Q: What does DFT-r2SCAN give for the recoil ejection of Br from the surface of a-InGaZnO4 dosed with 3.4 HBr per nm², starting from the bare surface (kick along the outward normal to the Br atom, which has 1 Br-In bond to the surface and is outermost, 1.16 nm² cell at 0 K) (remark: a learned potential made the glass)?
A: The length of its Br-In bond to the surface (before the kick) is 2.54 Å, the Bader charge of the kicked Br (before the kick) is -0.59 e and the mean Bader charge of the In bonded to it (before the kick) is 1.84 e.